First-principles data

At the r2SCAN+rVV10 level, a C atom (bonded to 3 H and Si; one of 3 alike) of intact adsorbed SiHMe3 on bare α-Al2O3(0001) (coverage 0.73 per nm²) (remark: at best metastable, as a reacted form is lower) shows an internuclear distance of the carbon-hydrogen bond of 1.09 Å, an internuclear distance of the carbon-silicon bond of 1.85 Å and a height above the topmost non-hydrogen atom of the adsorbate-free surface of 3.0 Å. According to r2SCAN+rVV10, a C atom (in C3H7Cl2Si; bonded to 2 H, C and Si) of reacted Si(nPr)Cl3 (split into C3H7Cl2Si (on Cu) and Cl (on Cu)) on bare Cu(111) (coverage 1.14 per nm²) (remark: other products may be lower) has an internuclear distance of the carbon-hydrogen bond of 1.10 Å, a r(C-C) of 1.52 Å, an internuclear distance of the carbon-silicon bond of 1.88 Å and a height above the topmost non-hydrogen atom of the adsorbate-free surface of 3.3 Å. At the r2SCAN+rVV10 level, a C atom (in C2H6Ga; bonded to 3 H and Ga; one of 2 alike) of reacted GaMe3 (split into C2H6Ga (on O) and CH3 (on Zn)) on hydroxylated wurtzite ZnO(0001), with 5.6 bridging OH per nm² (coverage 0.92 per nm²) (remark: the slab has an unscreened polarization field; other products may be lower) shows an internuclear distance of the carbon-hydrogen bond of 1.09 Å, an internuclear distance of the carbon-gallium bond of 1.96 Å and a height above the topmost non-hydrogen atom of the adsorbate-free surface of 3.4 Å. According to PBEsol at r2SCAN's lattice, a nearest-neighbor C_O–Hᵢ pair in monoclinic gallium(III) oxide (charge +3, at a 3-fold site of O, C1 but nearly Cs symmetry) has a d(C–H) at the defect of 1.107 Å. At the r2SCAN+rVV10 level, a C atom (in a molecule with no bond to the surface; bonded to 3 H and O) of intact adsorbed SiMe3(OMe) on amorphous SiO₂ with 4.1 OH groups/nm² (coverage = 0.69/nm2) (remark: one small patch, and a learned potential made the glass; the surface is metastable, as it has a lower form) shows an internuclear distance of the carbon-hydrogen bond of 1.09 Å, an internuclear distance of the carbon-oxygen bond of 1.43 Å and a height above the topmost non-hydrogen atom of the adsorbate-free surface of -0.8 Å. At the r2SCAN+rVV10 level, a C atom (bonded to 2 H and 2 C; C-C 1.52 Å) of intact adsorbed BuSH on clean (111) surface of iridium (coverage = 0.98/nm2) shows an internuclear distance of the carbon-hydrogen bond of 1.10 Å and a height above the topmost non-hydrogen atom of the adsorbate-free surface of 3.6 Å. According to r2SCAN+rVV10, a C atom (bonded to 3 H and C) of gaseous butylamine (BuNH2) (in the isolated-molecule limit) has an internuclear distance of the carbon-hydrogen bond of 1.09 Å and a r(C-C) of 1.52 Å. According to r2SCAN+rVV10, a C atom (bonded to H, O and C, and to Ti of the surface) of intact adsorbed MeCHO on bare TiN(100) (coverage 0.86 per nm²) has an internuclear distance of the carbon-hydrogen bond of 1.10 Å, an internuclear distance of the carbon-oxygen bond of 1.43 Å, a r(C-C) of 1.51 Å, a C–Ti bond length to the surface of 2.24 Å and a height above the topmost non-hydrogen atom of the adsorbate-free surface of 2.1 Å.